DFT results

formula  space group  system  method  computed energy band gap [eV]
Li2AgSn2  I4_1/amd  (001)-oriented surface, t_film = 19.8 Å  PBE+D3(BJ)  0.0